Computed values

| crystal | symmetry | system | theory | remark | result |
|---|---|---|---|---|---|
| zinc-blende SiGe | F-43m | interstitial B, an ordered alloy, in its lowest form at each charge | hybrid DFT (HSE06) | not checked against measurements | lowest principal value of the defect elastic dipole, q = +1, Fermi energy at the valence-band maximum (expansion positive) -1.7 eV; middle eigenvalue of the elastic dipole tensor, charge state +1, EF at the valence band maximum (positive for lattice expansion) 0.7 eV; elastic dipole tensor, max. principal value (q = +1, EF at VBM, > 0 for expansion) 0.7 eV |
| tantalum(III) nitride | No. 189 | O diffusing interstitially, pathway passes through substitutional O on the N site, with the N atom kicked out | DFT (r2SCAN) | not checked against measurements; a lower path may have been missed | classical energy barrier to three-dimensional migration (no ZPE) 4.99 eV; migration energy for three-dimensional diffusion including zero-point energy 4.95 eV |
| a-In–Ga–Zn–O with cation ratio In:Ga:Zn = 1:3:2 | - | O atom (bonded to 2 In and 1 Ga; 2.77 Å from the defect) at an O vacancy holding two H (charge +2; as one H on metal and a hydroxyl; the missing O was bonded to 2 In, 1 Ga and 1 Zn; nearest metals Ga at 1.7 Å, In at 2.2 Å, Zn at 2.6 Å, In at 2.7 Å and Ga at 3.7 Å) | DFT (r2SCAN) | such values missed their lab check; a learned potential made the glass | ¹⁷O quadrupolar coupling constant C_Q 3.41 MHz; EFG asymmetry parameter η 0.79 |
| aqueous SiF3-OSi(OH)2F + F⁻ reaction (Si–O cleavage, SiO2 cluster model) | - | 3 additional explicit water molecules, 1 M etchant, associative mechanism | ωB97M-V/C-PCM//B3LYP-D4 | this method missed its lab check; no saddle was found, so a constrained structure stands in for it; in ωB97M-V/SMD it lies below a neighboring minimum, so is no barrier from that side | activation free energy from the separated reactants to the first transition state (Si–F bond formation) at 25 °C 3.6 kJ/mol |
| am-Al2O3 with a surface OH concentration of 7.2 per nm² | - | surface Al atom (bonded to 3 O, and to C of the adsorbate; 0.8 Å below the adsorbate-free surface's top heavy atom) beside intact adsorbed CF2, surface coverage 0.90 nm⁻² | r2SCAN+rVV10 | one small patch, and a learned potential made the glass; the surface is metastable, as it has a lower form; at best metastable, as a reacted form is lower; a bond of the surface opens | minimum bond distance r_min(Al–O) 1.71 Å; d_max(Al–O) 1.82 Å; bond length between surface Al and adsorbate C 2.00 Å |
| methylated amorphous SiO2 as a model for SiOCH, with 2.8 Si–CH3 nm⁻² and 1.4 OH nm⁻² | - | (tert-butyl)(dimethylamino)dimethylsilane adsorbed, slab cell with a surface area of 1.45 nm² | r2SCAN+rVV10 | not checked against measurements; one patch of a glass that a learned potential made; the slab may have a lower form | adsorption energy of the intact molecule, negative when bound -0.86 eV |
| Pd1 Y1 Zn1 | No. 189 | r2SCAN-relaxed structure | HSE06 + Boltzmann transport with a constant mean free path | the same calculation in r2SCAN missed its lab check; so anisotropic that a polycrystal's value can lie far from the mean | apparent carrier concentration from the magnitude of the mean Hall coefficient at 295 K 4.58 ×10²² cm⁻³; ratio of Hall mobility to mean free path (in nm) at 295 K 0.924 cm² V⁻¹ s⁻¹ |
| pristine (-111) facet of m-HfO2 | - | surface Hf atom (bonded to 5 O, and to Cl of the adsorbate; 0.9 Å below the adsorbate-free surface's top heavy atom; one of 2 alike) beside the adsorbed product of the step HfCl3* → HfCl2* + Cl* (earlier: HfCl4 dissociates at its bond to Cl), surface coverage 0.76 nm⁻² | HSE06 ΔSCF on r2SCAN+rVV10 geometries | its lab check passed, but had no case like this; its calibration, in a metal, may not carry over; the product may have lower forms; less sure for a transition metal in a compound | binding energy Eb of the hafnium 4f7/2 level with respect to the vacuum level of the surface without adsorbates (calibrated to one measured line) 21.67 eV |
| Cl at the coincidence interface between Cu(111) and bcc Ta(110) | - | 1 solute per 0.78 nm², 14:10 surface unit cell match, twist angle 10.2°, Ta strain 3.1% and -2.7% | DFT (PBEsol) | not checked against measurements; an idealized interface, with no sites tried inside the Ta | E_seg at the most favorable segregation site, relative to a substitutional site in bulk Cu (negative if bound) -1.03 eV |
| H2O2 + GeH(SiH3)3 reaction yielding H2O + Ge(OH)(SiH3)3 in water | - | 1 M undissociated species in pure water, implicit solvent only | ωB97M-V/C-PCM//B3LYP-D4 | checked against only a few measurements | ΔG of reaction (25 °C) -334.3 kJ/mol |
| Ni3Si | Pm-3m | 0.2 at.% excess Ni | RPBE + transition-state theory with r2SCAN vibrations | the same calculation in r2SCAN missed its lab check on diffusion in compounds; uses lower magnetic states in which it wasn't relaxed | Ea of the net-transport (non-tracer) diffusivity of Si at 300 °C 2.81 eV; log₁₀(D / cm² s⁻¹) for net Si transport at 100 °C (non-tracer) -40.6; log₁₀(D / cm² s⁻¹) for net Si transport at 300 °C (non-tracer) -27.5; log₁₀(D / cm² s⁻¹) for net Si transport at 400 °C (non-tracer) -23.8 |
| gaseous InMe(OH2) | - | name: aqua(methyl)indium | ωB97M-V without VV10//ωB97X-D3(BJ) | - | dipole moment 2.71 D |
| gaseous tris(acetylacetonato)aluminium (Al(acac)3) | - | O atom (bonded to C and Al; one of 6 alike), single molecule in vacuum | PBEsol ΔSCF on r2SCAN+rVV10 geometries | its lab check passed, but lacked some of these elements | O 1s photoelectron peak position on a vacuum-referenced binding-energy scale calibrated with one experimental line 536.91 eV; EB(O 1s) − EB(O 1s of O bonded to 2 H in gas-phase H2O) -2.99 eV |
| AlN (wurtzite), Mg content 8.33% and Ti content 8.33% of cation sites | - | (0001) layer, -3% biaxial strain, one quasi-random Al40Mg4Ti4N48 structure, lowest polarization-inversion path found with no constraint on the path, 48 formula units | HSE06 on r2SCAN+rVV10 geometries | - | calculated band gap (at the transition state) 3.15 eV |
| H interstitial in amorphous In-Ga-Zn-O (In:Ga:Zn = 1:1:2) | - | average over samples | HSE06 + transition-state theory with r2SCAN prefactors | a learned potential made the glass; the activation energy is too high, to judge by measurements | activation energy for defect diffusion (charge +1, 100–400 °C) 1.20 eV |
| Si(100)-(2×1):H,NH2 with one of each on every dimer and all NH2 along the same edge of the row | - | B atom (bonded to 3 Cl, and to N of the surface) of intact adsorbed BCl3, surface coverage 0.85 nm⁻² | PBEsol ΔSCF on r2SCAN+rVV10 geometries | its lab check passed, but had no case like this | binding energy Eb of the boron 1s level with respect to the vacuum level of the surface without adsorbates (calibrated to one measured line) 196.90 eV |
| cobalt disilicide | No. 225 | freestanding 1.24-nm-thick (100)-oriented thin film, 9-atomic-layer slab, Si termination on both surfaces, ordered H overlayer adsorbed on the upper one at a coverage of 7.1 atoms/nm² | PBEsol on rescaled r2SCAN geometries | this method missed its lab check on elements' work functions | electron work function W, mean of the top and bottom sides 4.73 eV |
| AlN(0001) with three NH2 and one NH3 per four surface Al atoms | - | tetrakis(tert-butoxo)hafnium adsorbed, slab cell with a surface area of 1.00 nm² | transition-state theory on r2SCAN+rVV10 | not checked against measurements; crowded by its periodic images; the polar slab has an unscreened field | Arrhenius Ea for molecular desorption at 250 °C 1.04 eV; log10(ν_des / s⁻¹) for desorption of the intact molecule at 250 °C 19.4; log10 of the molecular desorption rate constant in s⁻¹ at 150 °C 6.9; log10 of the molecular desorption rate constant in s⁻¹ at 250 °C 9.3; log10 of the molecular desorption rate constant in s⁻¹ at 350 °C 10.9; log10 of the molecular desorption rate constant in s⁻¹ at 450 °C 12.1 |
| Ga atom dissolved interstitially in amorphous SiBCN with 8% H content | - | defect charge 0, energetically preferred site of each cell, arithmetic mean over cells | r2SCAN+rVV10 on r2SCAN geometries | not checked against measurements; the glass is a bond-switching model; the guest binds to a flaw of the glass in some cells; the glass settled further in some cells | solution energy relative to bulk Ga 0.16 eV; solution energy with a gas-phase Ga atom as reference -2.87 eV |
| GaN | P63mc | Mg on Ga's site at the threading edge (a-type) dislocation, Burgers vector 1/3⟨11-20⟩, line along [0001], glide plane (1-100), core structure: 5/7 ring, one defect per 10.4 Å of line | DFT (r2SCAN) | this method missed its lab check in Si; an atom probe ranks the edge and mixed cores the other way | Eb to the dislocation (Eb > 0 attractive), EF − E_VBM = 1.14 eV 0.96 eV; Eb to the dislocation (Eb > 0 attractive), EF − E_VBM = 1.99 eV 0.81 eV |
| Ge(NH2) + Cl channel of gas-phase GeCl(NH2) dissociation | - | - | ωB97M-V//ωB97X-D3(BJ) | not checked against measurements | energy required to break the bond at T = 0 K 4.19 eV |
| InGaZnO4 | P2/m | interstitial O, Ga and Zn ordered in rows, charge -1, spin 1/2, about Cs symmetry, nucleus: O with 1 Ga at 1.82 Å, 1 O at 2.08 Å, 2 Zn at 2.15 to 2.17 Å and 1 In at 2.31 Å, 2.08 Å from the atom with the most spin | DD-PBE0 on HSE06 geometries | this charge is never the stable one; the state is in doubt | ¹⁷O Fermi contact term -94.2 MHz; ¹⁷O axial hyperfine parameter b with A∥ = a + 2b -75.5 MHz; CQ(¹⁷O) -5.69 MHz; atomic spin population (Voronoi partitioning) 0.443 electrons |
| the first intermediate in the aqueous cleavage of the Si-O bond of Si(OSiH3)(OH)2-OSiH3 (a cluster model of SiO2) by water (helped by NH4⁺) | - | 3 further explicit waters, etchant at 1 mol/L, associative path; at this point: adduct | B3LYP-D4/C-PCM | - | Si–O distance to the leaving group 1.724 Å |
| amorphous Ga-Zn oxide (Ga:Zn = 1:5) | - | O atom (bonded to 2 Ga and 1 Zn; 3.29 Å from the defect) at an O vacancy (charge 0; the missing O was bonded to 1 Ga and 2 Zn; nearest metals Ga at 1.6 Å, Zn at 1.7 Å, Zn at 2.4 Å, Zn at 2.8 Å and Zn at 2.8 Å) | DFT (r2SCAN) | such values missed their lab check; a learned potential made the glass | ¹⁷O quadrupolar coupling constant C_Q 4.78 MHz; EFG asymmetry parameter η 0.38 |